Computed values

Formula, Space group, System, Functional, Remark, Result
"uncovered, distorted (100) face of TaN in its cubic phase", -, "surface Ta atom (bonded to 5 N, and to O of the adsorbate; 0.6 Å below the adsorbate-free surface's top heavy atom; one of 2 alike) beside intact adsorbed EtCOOH, coverage 0.65 per nm²", r²SCAN on r²SCAN+rVV10 geometries, "the thin slab distorts; the surface is metastable, as it has a lower form; at best metastable, as a reacted form is lower", Bader atomic charge q(Ta) in the electronic ground state 1.78 e; Bader charge of Ta with the core hole (hole charge included) 1.28 e; range of initial-state Ta 4f7/2 core-level shifts among like atoms (max − min) 0.08 eV
monoclinic HfO2, P21/c, "Lu on Hf's site next to Ta on Hf's site, charge 0, atom: Ta with 7 O at 1.91 to 2.21 Å, part of the defect", r²SCAN, -, ground-state q_Bader(Ta) 2.94 e
bare (110)-oriented tantalum surface, -, "surface Ta atom (bonded to 10 Ta, and to N of the adsorbate; 0.3 Å above the adsorbate-free surface's top heavy atom; one of 4 alike) beside the adsorbed product of the step Hf(NMe2)4 → Hf(NMe2)3* + NMe2*, coverage 0.81 per nm²", r²SCAN on r²SCAN+rVV10 geometries, the product may have lower forms, Bader atomic charge q(Ta) in the electronic ground state 0.27 e; Bader charge of Ta with the core hole (hole charge included) -0.48 e; range of initial-state Ta 4f7/2 core-level shifts among like atoms (max − min) 0.20 eV